DFT results

r²SCAN gives cobalt monosilicide [P2<sub>1</sub>3] (B20 structure, [110] uniaxial tensile loading, lateral stresses relaxed to zero) a separation of the neighboring cobalt atoms pulled apart most under tensile loading to 0% strain of 2.695 Å, a separation of the neighboring cobalt atoms pulled apart most under tensile loading to 1% strain of 2.719 Å, a separation of the neighboring cobalt atoms pulled apart most under tensile loading to 2.5% strain of 2.756 Å, a separation of the neighboring cobalt atoms pulled apart most under tensile loading to 5% strain of 2.819 Å, a separation of the neighboring cobalt atoms pulled apart most under tensile loading to 7.5% strain of 2.886 Å and a separation of the neighboring cobalt atoms pulled apart most under tensile loading to 10% strain of 2.959 Å.